Simulation summary

ZnSb2O6 (space group C2/m), at 20 GPa | GGA-PBEsol | electron effective mass: 0.24 electron masses
monoclinic Ga2O7Si2 (space group C2/m), uniaxially strained by -1.2% along [001] | LDA | electron effective mass: 0.39 electron masses
rhombohedral AlAs2B5N4 (space group R3) | r²SCAN (remark: doubtful: two programs disagree under PBEsol) | electron effective mass: 0.77 electron masses
LiCd2GaS4 (space group I-4), +4.5% biaxial strain in the (001) plane | r²SCAN | electron effective mass: 0.22 electron masses
orthorhombic CdMgSe2 (space group Amm2), keeping the MgCdTe2 lattice | r²SCAN+D3(BJ) | electron effective mass: 0.21 electron masses
tetragonal MgO3Sn (space group P4mm), keeping the MgTiO3 lattice | r²SCAN+D3(BJ) | electron effective mass: 0.28 electron masses
KCN (space group R3m) | HSE06 (remark: doubtful) | electron effective mass: 0.83 electron masses
K3MgZn2Sb3O12 (space group C2) | r²SCAN | electron effective mass: 0.51 electron masses
cubic C4H6AuF6N2P (space group Pa-3), uniaxially strained by +2% along [110] | rVV10 (remark: doubtful: the cells may differ in a second way, such as a distortion that only some of them made, so their differences needn't come from the stated change) | electron effective mass: 2.07 electron masses
monoclinic C5H5NO3S (space group P21/c), pressure: 4 GPa | TASK | electron effective mass: 1.82 electron masses
monoclinic Hf3S5Se (space group Cm), applied [010]–[100] shear of +0.75% | rev-vdW-DF2 (remark: doubtful) | electron effective mass: 0.54 electron masses
orthorhombic CSe2 (space group Pnma) | GGA-PBEsol | electron effective mass: 1.23 electron masses